According to r2SCAN-D4//ωB97X-D3(BJ), the gas-phase dissociation Zn(NEt2) → Zn + NEt2 (remark: not checked against measurements) has a ΔE_diss(0 K) of 0.51 eV.
According to r2SCAN-D4//ωB97X-D3(BJ), gas-phase SiH(OH) fragmentation yielding SiH and OH (remark: not checked against measurements) has a ΔE_diss(0 K) of 4.98 eV.